First-principles data

Zr12AuAl3 (P4/mmm) was studied in r2SCAN meta-GGA, where its unscreened plasma energy of free electrons equals 3.12 eV, its least unscreened plasma energy over polarisations equals 2.92 eV, its lowest plasmon equals 15.95 eV, its plasmonic quality −ε1/ε2 at 633 nm equals 0.19, its sunlight absorbed by an opaque piece equals 37 % and its daylight through a 10 nm film equals 21 %.
Within r2SCAN meta-GGA, Pd<sub>3</sub>RuLa<sub>2</sub>As<sub>4</sub> (#115) is found to have a states at the Fermi level per eV per atom of its element (La 5d) of 0.35, a states at the Fermi level per eV per atom of its element (La 4f) of 0.058, a states at the Fermi level per eV per atom of its element (Ru 4d) of 0.77, a states at the Fermi level per eV per atom of its element (Pd 4d) of 0.16, a states at the Fermi level per eV per atom of its element (As 4s) of 0.023 and a states at the Fermi level per eV per atom of its element (As 4p) of 0.19.
Within r2SCAN+rVV10, C6H10GdN3O11P2 (C2/c) is found to have an electron effective mass of 14.00 m_e.
Zr<sub>2</sub>Te (#62) was studied in r2SCAN meta-GGA, where its states at the Fermi level per eV per atom of its element (Zr 4d) equals 0.85, its states at the Fermi level per eV per atom of its element (Te 5s) equals 0.010 and its states at the Fermi level per eV per atom of its element (Te 5p) equals 0.058.
Within r2SCAN meta-GGA, LiK<sub>2</sub>BO<sub>3</sub> (#5) is found to have an elastic constant (C11) of 89.0 GPa, an elastic constant (C12) of 44.4 GPa, an elastic constant (C13) of 36.7 GPa, an elastic constant (C22) of 72.3 GPa, an elastic constant (C23) of 32.7 GPa and an elastic constant (C33) of 68.9 GPa.
Within r2SCAN meta-GGA, AlAgMg (#74) is found to have an interband ε2 (3 eV) of 11 and an interband ε2 (5 eV) of 2.3.
Within r2SCAN meta-GGA, Al<sub>3</sub>WNb<sub>12</sub> (#47) is found to have a shear modulus of 62.0 GPa, a Young's modulus of 167 GPa, a Poisson ratio of 0.34, a density of 8.19 g/cm³, a hydrostatic bulk modulus of 177 GPa and a universal anisotropy index of 0.52.
W<sub>2</sub>NbTe<sub>2</sub>Se<sub>4</sub> (#156) was studied in r2SCAN+rVV10, where its calculated band gap with spin-orbit coupling equals 0.00 eV.
Within r2SCAN+U+rVV10, CoMg<sub>3</sub>Cl<sub>8</sub> (#166) is found to have a mean spins with what they induce (Co) of 3 μB.
Sn<sub>2</sub>CuHf<sub>6</sub> (#189) was studied in r2SCAN meta-GGA, where its volume equals 20.9 Å³/atom.
Within r2SCAN+U, VSnLi<sub>4</sub>O<sub>6</sub> (#5) is found to have an energy above hull of 59 meV/atom, a density of 4.38 g/cm³ and a formation energy with spin-orbit coupling of -2.262 eV/atom.
Within r2SCAN meta-GGA, Rh<sub>4</sub>HfScSi<sub>2</sub> (#38) is found to have a plasma frequency of 3.34 eV, a rms Fermi velocity of 3.97 ×10⁵ m/s, a resistivity times mean free path of 18.8 ×10⁻¹⁶ Ω m², a lowest plasma frequency of 2.56 eV, a highest plasma frequency of 3.85 eV and a resistivity times mean free path along best axis of 14.8 ×10⁻¹⁶ Ω m².